Crystal  Space group  Theory  Result
Al2Cu5Mg  I4_1/amd  DFT (r2SCAN)  unscreened Drude plasma energy 7.58 eV; first (lowest) plasmon energy 15.06 eV; opaque-surface solar absorptance α_sol 28 %; T_vis of a 10 nm film 26 %; width of the photon-energy range with hyperbolic dispersion 0.00 eV; average interband contribution to Im(ε) in the 800–2500 nm range 7.5
CeNa3I4Br2  C2  r²SCAN+U  Ce 5d orbital occupancy per atom 1.7; Ce 4f orbital occupancy per atom 1.2; cerium 4f band centre (filled states only, valence band top at zero) -0.08 eV; I 5p orbital occupancy per atom 5.5; iodine 5p band centre (filled states only, valence band top at zero) -1.45 eV; Br 4p orbital occupancy per atom 5.6
La4CoMn3O12  P-1  r²SCAN+U  magnetic moment 0.70 μ_B/atom
NbKSe2  P6_3/mmc  DFT (r2SCAN)  electron effective mass 0.86 m0
Ca2Pd3Si  R-3m  DFT (r2SCAN)  E_form -0.82 eV atom⁻¹
Cu2MgY2  Cmmm  DFT (r2SCAN)  CIE 1976 lightness 79; redness (a*) -1; color parameter b* 3; metric chroma C*_ab 3
PuHgNa2O6  Pnnm  DFT (r2SCAN)  local magnetic moment on Hg 0.05 μ_B; local magnetic moment on Pu 1.01 μ_B
Zr2YbH7  I4mm  DFT (r2SCAN)  Yb 5d orbital occupancy per atom 1.8; centre of gravity of the occupied Yb 5d states with respect to the Fermi energy -5.42 eV; Yb 4f orbital occupancy per atom 13.7; centre of gravity of the occupied Yb 4f states with respect to the Fermi energy -0.36 eV; Zr 4d orbital occupancy per atom 3.1; centre of gravity of the occupied Zr 4d states with respect to the Fermi energy -3.60 eV